Calculated properties

- Cu3Mg9Y [C2/m]: r²SCAN Y 4d orbital occupancy per atom 2.8, barycentre of the filled part of the Y 4d band referenced to the Fermi energy -1.26 eV, Cu 3d orbital occupancy per atom 9.8, barycentre of the filled part of the Cu 3d band referenced to the Fermi energy -3.04 eV
- C5H2N2O6U [C2/c]: r2SCAN+rVV10 U 6d orbital occupancy per atom 1.7, normalized first moment of the occupied U 6d projected density of states about the VBM -3.69 eV, U 5f orbital occupancy per atom 2.6, normalized first moment of the occupied U 5f projected density of states about the VBM -1.81 eV, C 2p orbital occupancy per atom 2.3, normalized first moment of the occupied C 2p projected density of states about the VBM -5.45 eV
- ScIr2Al [Fm-3m]: r²SCAN Sc 3d orbital occupancy per atom 1.9, barycentre of the filled part of the Sc 3d band referenced to the Fermi energy -3.50 eV, Ir 5d orbital occupancy per atom 8.1, barycentre of the filled part of the Ir 5d band referenced to the Fermi energy -3.50 eV, Al 3p orbital occupancy per atom 2.3, barycentre of the filled part of the Al 3p band referenced to the Fermi energy -4.41 eV
- Mn8KO16 [P-1]: r2SCAN+U K 3p orbital occupancy per atom 6.0, barycentre of the filled part of the K 3p band referenced to the Fermi energy -12.68 eV, Mn 3d orbital occupancy per atom 4.8, barycentre of the filled part of the Mn 3d band referenced to the Fermi energy -5.44 eV, O 2p orbital occupancy per atom 4.9, barycentre of the filled part of the O 2p band referenced to the Fermi energy -4.62 eV
- AlYLa14 [P4/mmm]: r²SCAN La 5d orbital occupancy per atom 2.3, barycentre of the filled part of the La 5d band referenced to the Fermi energy -0.94 eV, La 4f orbital occupancy per atom 0.1, barycentre of the filled part of the La 4f band referenced to the Fermi energy -0.60 eV, Y 4d orbital occupancy per atom 1.8, barycentre of the filled part of the Y 4d band referenced to the Fermi energy -0.78 eV
- AuCu2Pt2 [Cmmm]: r²SCAN Pt 5d orbital occupancy per atom 9.0, barycentre of the filled part of the Pt 5d band referenced to the Fermi energy -3.03 eV, Cu 3d orbital occupancy per atom 9.8, barycentre of the filled part of the Cu 3d band referenced to the Fermi energy -2.45 eV, Au 5d orbital occupancy per atom 9.7, barycentre of the filled part of the Au 5d band referenced to the Fermi energy -4.85 eV
- ScNiBaSe3 [P-1]: r2SCAN+rVV10 Ba 5p orbital occupancy per atom 6.0, normalized first moment of the occupied Ba 5p projected density of states about the VBM -13.45 eV, Ni 3d orbital occupancy per atom 8.8, normalized first moment of the occupied Ni 3d projected density of states about the VBM -1.84 eV, Sc 3d orbital occupancy per atom 1.7, Se 4p orbital occupancy per atom 5.0
- Cr4CaS8 [R-3m]: r²SCAN Cr 3d orbital occupancy per atom 4.7, barycentre of the filled part of the Cr 3d band referenced to the Fermi energy -2.17 eV, S 3p orbital occupancy per atom 4.7, barycentre of the filled part of the S 3p band referenced to the Fermi energy -2.75 eV
- Sb2O2Se [I4/mmm]: r²SCAN Se 4p orbital occupancy per atom 4.7, normalized first moment of the occupied Se 4p projected density of states about the VBM -1.94 eV
- Pt3NiTe8 [C2/m]: r2SCAN+rVV10 Te 5p orbital occupancy per atom 4.1, barycentre of the filled part of the Te 5p band referenced to the Fermi energy -3.75 eV
- AlLi4SbO6 [C2]: r²SCAN Al 3p orbital occupancy per atom 0.7, normalized first moment of the occupied Al 3p projected density of states about the VBM -3.26 eV, Sb 5s orbital occupancy per atom 0.7, normalized first moment of the occupied Sb 5s projected density of states about the VBM -7.27 eV, Sb 5p orbital occupancy per atom 1.1, normalized first moment of the occupied Sb 5p projected density of states about the VBM -4.17 eV
- Co4Ca3Ge4 [I-43m]: r²SCAN Co 3d orbital occupancy per atom 8.0, barycentre of the filled part of the Co 3d band referenced to the Fermi energy -1.85 eV, Ge 4s orbital occupancy per atom 1.6, barycentre of the filled part of the Ge 4s band referenced to the Fermi energy -8.91 eV, Ge 4p orbital occupancy per atom 3.5, barycentre of the filled part of the Ge 4p band referenced to the Fermi energy -2.91 eV
- CrMgY2O6 [P-1]: r2SCAN+U Y 4d orbital occupancy per atom 1.2, normalized first moment of the occupied Y 4d projected density of states about the VBM -3.22 eV, Cr 3d orbital occupancy per atom 3.9, normalized first moment of the occupied Cr 3d projected density of states about the VBM -3.08 eV, O 2p orbital occupancy per atom 5.0, normalized first moment of the occupied O 2p projected density of states about the VBM -2.70 eV
- IrLaPN [P4/nmm]: r²SCAN La 5d orbital occupancy per atom 1.7, barycentre of the filled part of the La 5d band referenced to the Fermi energy -3.68 eV, La 4f orbital occupancy per atom 0.2, barycentre of the filled part of the La 4f band referenced to the Fermi energy -2.61 eV, Ir 5d orbital occupancy per atom 7.8, barycentre of the filled part of the Ir 5d band referenced to the Fermi energy -4.54 eV
- C11H10MoNO4Pt [P-1]: r2SCAN+rVV10 Pt 5d orbital occupancy per atom 8.8, normalized first moment of the occupied Pt 5d projected density of states about the VBM -2.60 eV, C 2p orbital occupancy per atom 2.6, normalized first moment of the occupied C 2p projected density of states about the VBM -5.77 eV, O 2p orbital occupancy per atom 4.4, normalized first moment of the occupied O 2p projected density of states about the VBM -6.37 eV
- Al6PtY2Ge4 [R-3m]: r²SCAN Y 4d orbital occupancy per atom 2.0, barycentre of the filled part of the Y 4d band referenced to the Fermi energy -3.08 eV, Pt 5d orbital occupancy per atom 9.0, barycentre of the filled part of the Pt 5d band referenced to the Fermi energy -4.88 eV, Al 3p orbital occupancy per atom 1.9, barycentre of the filled part of the Al 3p band referenced to the Fermi energy -4.66 eV
- IrYGe [P-62m]: r²SCAN Y 4d orbital occupancy per atom 2.2, barycentre of the filled part of the Y 4d band referenced to the Fermi energy -2.71 eV, Ir 5d orbital occupancy per atom 8.0, barycentre of the filled part of the Ir 5d band referenced to the Fermi energy -2.70 eV, Ge 4s orbital occupancy per atom 1.3, barycentre of the filled part of the Ge 4s band referenced to the Fermi energy -9.18 eV
- Ta2Mn2O7 [C2/m]: r2SCAN+U Mn 3d orbital occupancy per atom 5.1, normalized first moment of the occupied Mn 3d projected density of states about the VBM -2.17 eV, Ta 5d orbital occupancy per atom 2.4, normalized first moment of the occupied Ta 5d projected density of states about the VBM -4.73 eV, O 2p orbital occupancy per atom 5.0, normalized first moment of the occupied O 2p projected density of states about the VBM -3.60 eV
- LaCrUO6 [P-31c]: r2SCAN+U La 5d orbital occupancy per atom 1.0, normalized first moment of the occupied La 5d projected density of states about the VBM -3.46 eV, La 4f orbital occupancy per atom 0.2, normalized first moment of the occupied La 4f projected density of states about the VBM -2.47 eV, Cr 3d orbital occupancy per atom 4.1, normalized first moment of the occupied Cr 3d projected density of states about the VBM -2.11 eV
- Bi3Sr6O2 [I4/mmm]: r2SCAN+rVV10 Bi 6s orbital occupancy per atom 1.8, barycentre of the filled part of the Bi 6s band referenced to the Fermi energy -9.51 eV, Bi 6p orbital occupancy per atom 4.8, barycentre of the filled part of the Bi 6p band referenced to the Fermi energy -0.82 eV, O 2p orbital occupancy per atom 5.4, barycentre of the filled part of the O 2p band referenced to the Fermi energy -2.49 eV
- Co4Zr3As4 [Pm]: r²SCAN As 4p orbital occupancy per atom 3.8, barycentre of the filled part of the As 4p band referenced to the Fermi energy -4.44 eV
- CeKF4 [Pnma]: r2SCAN+U K 3p orbital occupancy per atom 6.0, normalized first moment of the occupied K 3p projected density of states about the VBM -13.36 eV, Ce 5d orbital occupancy per atom 0.9, normalized first moment of the occupied Ce 5d projected density of states about the VBM -6.15 eV, Ce 4f orbital occupancy per atom 1.2, normalized first moment of the occupied Ce 4f projected density of states about the VBM -0.34 eV
- Ga2Cu3Dy [P6/mmm]: r²SCAN Dy 5d orbital occupancy per atom 2.3, barycentre of the filled part of the Dy 5d band referenced to the Fermi energy -2.38 eV, Cu 3d orbital occupancy per atom 9.7, barycentre of the filled part of the Cu 3d band referenced to the Fermi energy -3.42 eV, Ga 4s orbital occupancy per atom 1.2, barycentre of the filled part of the Ga 4s band referenced to the Fermi energy -7.18 eV
- C9H13N5S2 [P-1]: r2SCAN+rVV10 S 3p orbital occupancy per atom 4.5, normalized first moment of the occupied S 3p projected density of states about the VBM -1.37 eV
- RuCd2Ag3O6 [C2/m]: r²SCAN Ag 4d orbital occupancy per atom 9.7, normalized first moment of the occupied Ag 4d projected density of states about the VBM -2.97 eV, Cd 4d orbital occupancy per atom 9.9, normalized first moment of the occupied Cd 4d projected density of states about the VBM -6.97 eV, Ru 4d orbital occupancy per atom 5.5, normalized first moment of the occupied Ru 4d projected density of states about the VBM -4.24 eV
- Pd4Sr2Sb3P [P-4m2]: r²SCAN Pd 4d orbital occupancy per atom 9.4, barycentre of the filled part of the Pd 4d band referenced to the Fermi energy -3.33 eV, Sb 5s orbital occupancy per atom 1.7, barycentre of the filled part of the Sb 5s band referenced to the Fermi energy -9.70 eV, Sb 5p orbital occupancy per atom 3.7, barycentre of the filled part of the Sb 5p band referenced to the Fermi energy -3.22 eV
- Mn2Ca2O5 [Ima2]: r2SCAN+U Mn 3d orbital occupancy per atom 5.0, barycentre of the filled part of the Mn 3d band referenced to the Fermi energy -4.18 eV, O 2p orbital occupancy per atom 5.2, barycentre of the filled part of the O 2p band referenced to the Fermi energy -3.79 eV
- Eu2Co3O8 [C2/m]: r2SCAN+U O 2p orbital occupancy per atom 4.9, normalized first moment of the occupied O 2p projected density of states about the VBM -3.06 eV
- BiLa3O2 [I4/mmm]: r²SCAN Bi 6p orbital occupancy per atom 3.7, barycentre of the filled part of the Bi 6p band referenced to the Fermi energy -2.79 eV, O 2p orbital occupancy per atom 4.7, barycentre of the filled part of the O 2p band referenced to the Fermi energy -5.64 eV
- ScFeO2Cl2 [Pmm2]: r2SCAN+U+rVV10 Fe 3d orbital occupancy per atom 5.7, normalized first moment of the occupied Fe 3d projected density of states about the VBM -5.59 eV, Sc 3d orbital occupancy per atom 1.2, normalized first moment of the occupied Sc 3d projected density of states about the VBM -2.53 eV, O 2p orbital occupancy per atom 5.1, normalized first moment of the occupied O 2p projected density of states about the VBM -2.47 eV
- KEuGe2O6 [C2/c]: r²SCAN K 3p orbital occupancy per atom 6.0, normalized first moment of the occupied K 3p projected density of states about the VBM -11.55 eV, Eu 5d orbital occupancy per atom 1.1, normalized first moment of the occupied Eu 5d projected density of states about the VBM -2.81 eV, Eu 4f orbital occupancy per atom 6.2, normalized first moment of the occupied Eu 4f projected density of states about the VBM -0.88 eV
- Rh4AuIn5 [P4/mmm]: r²SCAN Rh 4d orbital occupancy per atom 8.5, barycentre of the filled part of the Rh 4d band referenced to the Fermi energy -2.51 eV, Au 5d orbital occupancy per atom 9.6, barycentre of the filled part of the Au 5d band referenced to the Fermi energy -5.12 eV, In 5s orbital occupancy per atom 1.0, barycentre of the filled part of the In 5s band referenced to the Fermi energy -6.98 eV